Simulation summary

H interstitial near the SiO2/4H-SiC(1-100) interface, depth of 0.9 Å in amorphous SiO2 from interface 1, 1 O neighbor(s) in charge state +1, 1 O neighbor(s) in charge state -1
functional: HISS
remark: one site in one model; shallow levels aren't counted; the H stays a proton, with its electrons on the stack's own atoms
q(EF = E_VBM), 4H-SiC: 1 e
q(EF = EC), 4H-SiC: -1 e